Calculated properties

NaCl-type LuN, (0 0 1) surface plane, 11.9-Å-thick slab / RPBE / ionization potential: 2.81 eV
SnGeSb4Te8 in Cm, sheet, 1 layer / DFT (PBEsol) (remark: doubtful) / ionization potential: 4.42 eV
GaAl3N4 in P3m1, (11-20) surface plane, 7.8-Å-thick slab / revPBE / ionization potential: 5.47 eV
In2AlSb2As in Imm2, (010) surface, 13.3 Å film / DFT (PBEsol) / ionization potential: 4.59 eV
Ge3Bi3SbAs2Se12, sheet / DFT (PBEsol) (remark: doubtful) / ionization potential: 4.90 eV
Pb2SnSeTe2 in Imm2, (1 0 0) surface plane, 6.7-Å-thick slab / hybrid DFT (HSE06) (remark: doubtful: the step to a band edge, which was taken from another method's bands, may not hold here) / ionization potential: 4.43 eV
Bi2Sb2STeSe4 in Pm, 2D form, 2-layer stack / HSE06@PBE (remark: doubtful) / ionization potential: 5.77 eV
Li2SnN2 in P-3m1, (11-20) surface, 9.8 Å film / hybrid DFT (HSE06) / ionization potential: 5.11 eV
chalcopyrite LiInTe2 in I-42d, (1 1 0) surface plane, 6.9-Å-thick slab / hybrid DFT (HSE06) / ionization potential: 6.03 eV
β-Si3N4, (0001) surface plane, 5.8-Å-thick slab / DFT-LDA / ionization potential: 6.37 eV
wurtzite AlN in P6_3mc, (10-10) surface plane, 16.2-Å-thick slab / DFT (r2SCAN) / ionization potential: 5.81 eV [measured: AlN (P63mc): ionisation energy = 9.5 eV (air-exposed epitaxial film, unchanged after sputter and anneal, synchrotron ARUPS)]
SiGe in I-4m2, (100) surface, 5.9 Å film, hydrogen-capped / DFT (PBE) / ionization potential: 4.73 eV
AgPS3 in C2/m, (0 1 0) surface plane, 13.5-Å-thick slab / DFT (PBEsol) / ionization potential: 5.43 eV
Ga3PAs2 in Imm2, (1 0 0) surface plane, 7.9-Å-thick slab / PBE+D3 / ionization potential: 5.00 eV
wurtzite CdTe, (10-10) surface plane, 15.8-Å-thick slab / HSE06@PBE / ionization potential: 5.66 eV [measured: CdTe (F-43m): ionisation energy = 5.72 eV]
GaAl4As5 in I-4, (1 0 0) surface plane, 4.5-Å-thick slab / hybrid DFT (HSE06) (remark: doubtful: the step to a band edge, which was taken from another method's bands, may not hold here) / ionization potential: 5.01 eV
BiSbSe3 in R3m, 2D form, layer count 1 / PBE+D3(BJ) (remark: doubtful) / ionization potential: 5.66 eV
InGaN2, (11-20) surface slab, approximately 8 Å thick, indexed in the ordered unit cell, with Bi on the outermost In sites / DFT-LDA / ionization potential: 4.95 eV
VGe2Sb in R3m, (11-20) surface plane, 3.6-Å-thick slab / DFT (PBE) / ionization potential: 4.70 eV
AlNbO4 in Pbcn, (010) surface, 11.3 Å film / DFT (r2SCAN) / ionization potential: 7.10 eV
pyrite-type SnO2 in Pa-3, (001) surface, 10.2 Å film / PBE+D3 / ionization potential: 7.53 eV [measured: SnO2 (P42/mnm): ionisation energy = 8.6 eV]
r-BN in R3m, sheet, 4 layers / rev-vdW-DF2 (remark: doubtful) / ionization potential: 6.05 eV
CuP2 in P2_1/c, (0 0 1) surface plane, 13.9-Å-thick slab / DFT (PBE) / ionization potential: 5.26 eV
ZrTiO4 in I-4m2, (1 0 0) surface plane, 7.8-Å-thick slab / HSEsol / ionization potential: 7.93 eV